Q: What does transition-state theory on rev-vdW-DF2//r²SCAN+rVV10 give for the reaction Mg-O-H* + LaCp3 → Mg-O-La(C5H5)2* + CpH (next cycle's ligand exchange; following O-H* + MgCp2 → O-Mg(C5H5)* + CpH and then O-Mg(C5H5)* + H2O → O-Mg(OH)* + CpH; the grafted Mg is bonded to two O and one OH of the surface) on low-cristobalite SiO<sub>2</sub>(101) carrying 4.9 single (Q³) SiOH groups per 100 Å² (1.63 nm² supercell) (remark: r2SCAN+rVV10 missed its lab check on barriers; the reference surface relaxed to a lower form; the starting fragment isn't quite the equation's)?
A: The decadic logarithm of the unimolecular rate constant (s⁻¹) for reaction of the adsorbed complex at 100 °C is 9.3, the decadic logarithm of the unimolecular rate constant (s⁻¹) for reaction of the adsorbed complex at 200 °C is 10.0, the decadic logarithm of the unimolecular rate constant (s⁻¹) for reaction of the adsorbed complex at 300 °C is 10.5 and the decadic logarithm of the unimolecular rate constant (s⁻¹) for reaction of the adsorbed complex at 400 °C is 10.8.